Calculated properties

According to DFT (PBE), rhombohedral U3P3S in No. 161 (species: ice, start: crystal) has a first-step gravimetric water uptake from ice, relative to the starting solid of 0.8 %.